Simulation summary

underdense amorphous InGaZnO$_4$ of density 5.24 g/cm³, O atom (bonded to 2 In and 1 Zn; 3.60 Å from the defect) at an O vacancy (charge 0; the missing O was bonded to 2 In and 2 Zn; nearest metals In at 1.7 Å, Zn at 1.9 Å, In at 2.1 Å, Zn at 2.1 Å and Ga at 3.4 Å) / DFT-r2SCAN (remark: not checked against measurements; a learned potential made the glass; with the core hole its sign may differ) / O 1s binding energy shift without final-state effects, relative to the O average in the defect-free film -1.07 eV / ΔE$_B$(O 1s, initial state) with respect to the same site in the defect-free cell -0.33 eV
zinc-blende SiC (3C, F-43m) containing 7.6×10²⁰ As atoms/cm³ in place of 1.56% of the Si atoms, periodic array of neutral dopants, at the undoped r2SCAN lattice, no spin-orbit coupling / TASK on r2SCAN geometries (remark: the same calculation in HSE06 missed its lab check) / Fermi energy referenced to the VBM 2.410 eV / optical effective mass of the conduction electrons 0.323 m₀ / bare plasma frequency ω$_p$ 1.80 eV
crystalline Ru(GeCl$_3$)$_2$(CO)$_4$, molecular crystal, space group P21, 4 formula units per primitive cell / r2SCAN-D4//rev-vdW-DF2 (remark: the same calculation in rev-vdW-DF2 missed its lab check on differences between like compounds) / sublimation energy at 0 K without ZPE 101.0 kJ/mol / estimated sublimation enthalpy ΔH$_{sub}$ at 298 K (static ΔE$_{sub}$ − 2RT) 96.0 kJ/mol / static sublimation energy (D4 dispersion term only) 60.7 kJ/mol
gas-phase dissociative electron attachment e⁻ + EtOH → CH2OH⁻ + CH3, parent molecule: ethanol / B2GP-PLYP-D3(BJ)//ωB97X-D3(BJ) (remark: not checked against measurements) / thermochemical threshold at 0 K 3.89 eV